DFT results

1. Al₅NiZr [P4/mmm]: r2SCAN field gradient Vzz (Zr) -2.62 ×10²¹ V/m², field gradient's asymmetry (Zr) 0.00, quadrupole coupling size (Zr) 11.1 MHz, highest NQR line (Zr) 3.34 MHz, field gradient Vzz (Ni) 1.54 ×10²¹ V/m², field gradient's asymmetry (Ni) 0.00
2. SnBi₆Se₁₀ [R3̄m]: r²SCAN+rVV10 field gradient Vzz (Sn) -0.035 ×10²¹ V/m², field gradient's asymmetry (Sn) 0.00